DFT results

Crystal & Case & Functional & Remark & Result \\
\hline
the gas-phase reaction InEtCl2 → InHCl2 + C2H4 & - & ωB97M(2)//PBE0-D3(BJ) & not checked against measurements & molar enthalpy of reaction, Δ_rH_m, at 298 K 115.7 kJ mol⁻¹ \\
a-Al2O3 with Mo(110) top and bottom electrodes & O atom (bonded to 2 Al at 1.75 to 1.81 Å and 2 Mo at 2.26 to 2.46 Å; 1.9 Å into the amorphous Al2O3 from the electrode's outer plane) in a stack & LAK ΔSCF on r²SCAN geometries & atoms' shifts narrowly missed their lab check; one small model of the interface; the stack has a lower, rebuilt form; the shift's zero is unsure by a few tenths of an eV & O 1s peak shift toward higher binding energy from the average position in a-Al2O3 at 3 to 5.5 Å from the metal surface -0.23 eV \\
polar orthorhombic (Pca21) Hf0.5Zr0.5O2 with Ba on 3.12% of the cation sites and compensating vacancies on 1.56% of the O sites & ε_biax = +3%, (111) film, one Zr16Hf15BaO63 SQS, monodomain, axes: 1 long, 3 along P (P = 0 in fluorite) & r²SCAN+rVV10 & functionals disagree widely & frozen-ion piezoelectric stress coefficient e33 0.57 C m⁻²; relaxed-ion minus clamped-ion piezoelectric constant e33 -2.43 C m⁻² \\
c-Si & selenium at a substitutional site, charge +1, spin 1/2, about Td symmetry, nucleus: Si with 4 Si at 2.35 to 2.36 Å, 3.71 Å from the atom with the most spin, mean of 12 alike & HSE06 hybrid DFT & the isotropic part lacks core polarization & ²⁹Si A-tensor principal component of least magnitude -8.45 MHz; intermediate-magnitude principal value of the ²⁹Si hyperfine tensor -9.11 MHz; ²⁹Si HF tensor principal value Aii (largest in magnitude) -10.4 MHz \\